HSE06 predicts that the (100) surface of tetragonal cesium magnesium tin telluride Cs<sub>2</sub>MgSnTe<sub>4</sub> (I-42m, tetragonal) (13.6 Å thick film) has a calculated band gap of 2.23 eV.
HSE06@PBE gives cubic yttrium lutetium chloride YLuCl<sub>6</sub> (Fm-3m, cubic) a calculated band gap of 5.66 eV.
PBEsol gives tetragonal Zr-Ru-Li compound Zr<sub>3</sub>RuLi<sub>2</sub> (P4/mmm, tetragonal) a calculated band gap of 0.00 eV.
HSE06 gives orthorhombic Zn<sub>4</sub>CdSe<sub>4</sub>Te (Imm2, orthorhombic) a calculated band gap of 1.56 eV.
PBEsol predicts that tetragonal hafnium zirconium niobium nitride Hf<sub>2</sub>ZrNbN<sub>4</sub> (I-4m2, tetragonal) has a calculated band gap of 0.00 eV.
BEEF-vdW predicts that the (010) surface of monoclinic Sn<sub>5</sub>GeSe<sub>6</sub> (C2/m, monoclinic) (18.7 Å thick film) has a calculated band gap of 0.00 eV.
HSE06 gives monoclinic AgCuSiSSe<sub>2</sub> (P2<sub>1</sub>, monoclinic) a calculated band gap of 1.94 eV.
HSE06 predicts that the (10-10) surface of trigonal yttrium zirconium nitride YZr<sub>2</sub>N<sub>3</sub> (P-3m1, trigonal) (14.2 Å thick film) has a calculated band gap of 0.00 eV.
HSE06 predicts that monoclinic K<sub>2</sub>HSBr (P2<sub>1</sub>/m, monoclinic) has a calculated band gap of 4.55 eV.
HISS predicts that a 2D slab of monoclinic tantalum nickel telluride TaNi<sub>2</sub>Te<sub>3</sub> (P2<sub>1</sub>/m, monoclinic) (1L nanosheet) has a calculated band gap of 0.00 eV.
PBEsol gives monoclinic Mn-Pt compound MnPt<sub>5</sub> (C2/m, monoclinic) (remark: not the ground state) a calculated band gap of 0.00 eV.
r2SCAN predicts that CsNa5Bi2 (P3m1) (remark: doubtful: so small a gap may close between the k-points) has a calculated band gap of 0.04 eV.